Simulation summary

At the the study of adsorption in BEEF-vdW (on RPBE's structures) level, the (010) face of Ta3V7Si6 [Cm] (slab: large) shows a BEEF-vdW uncertainty in the adsorption energy of CO of 0.15 eV.

According to the study of adsorption in BEEF-vdW (on RPBE's structures), the (001) face of Ti2MoCu [P4/mmm] has a BEEF-vdW uncertainty in the adsorption energy of CO of 0.21 eV.

According to the study of adsorption in BEEF-vdW (on RPBE's structures), the (100) face of cubic TaC (slab: large) has a BEEF-vdW uncertainty in the adsorption energy of CO of 0.14 eV.

According to the study of adsorption in BEEF-vdW (on RPBE's structures), the (111) surface of L12 YPt3 [Pm-3m] has a BEEF-vdW uncertainty in the adsorption energy of CO of 0.32 eV.